Simulation summary

Calculations on AlZnSbTe (P222_1) with r2SCAN+rVV10 yield a ρ of 4.94 g cm⁻³ and a crystal binding energy relative to isolated atoms of 3.02 eV per atom. Calculations on Y3SiTe2 (001) (I4/mmm) with r2SCAN+rVV10 yield a specific surface energy of 0.42 J m⁻². Calculations on TlScSiS4 (C2/m) with r2SCAN yield a bulk modulus B of 25 GPa. Calculations on CdCu8Mg7P8 (Pm) with r2SCAN yield a formation enthalpy of -0.45 eV per atom. With HSE06, we obtain for Bi23IrO36 (P1) a calculated band gap with SOC of 1.90 eV. With a learned potential, on slabs that it relaxed and DFT didn't, we obtain for Ga4Fe10Te3 (P6_3/m) an area-weighted surface energy of the Wulff shape (MLIP-relaxed slabs, no DFT relaxation) of 1.18 J m⁻², an area fraction of the dominant facet family in the Wulff shape (MLIP-relaxed slabs, no DFT relaxation) of 53 %, an equilibrium crystal shape (ECS) flatness (slabs relaxed by ML potential, not DFT) of 1, an elongation of the Wulff construction from slabs optimized with a machine learning interatomic potential but not with DFT of 1.25 and an ECS sphericity from MLFF-relaxed slabs without DFT relaxation of 0.94. Calculations on ZnAl2As2Te (Cc) with r2SCAN yield a formation enthalpy of -0.56 eV per atom. With the study of a defect in HSE06 (with r2SCAN's lattice and size correction), we obtain for N incorporated on the O sublattice (N_O) in magnesium oxalate (MgC2O4) (P2_1/c) a donor level below the CBM (HSE06) of 2.80 eV, an acceptor transition level of the defect above the valence band maximum (HSE06) of 2.56 eV and a HSE06 depth of the defect's deepest level from the nearer band edge of 2.56 eV. With r2SCAN+rVV10, we obtain for WAgS2I (P2/c) a magnetic moment of 0.00 μB/atom. Calculations on Rb2NaLiSr4I12 (C2/m) with r2SCAN+rVV10 yield a bulk modulus B of 12 GPa. With r2SCAN, we obtain for a neutral Ag monovacancy (V_Ag) in SnHgCuAgS4 (I-4) a total magnetic moment change ΔM upon vacancy formation of 0.00 μ_B. With r2SCAN, we obtain for the (011) surface of Ti15Sn4WO40 (P1) (remark: may be polar) a specific surface energy of 1.08 J m⁻².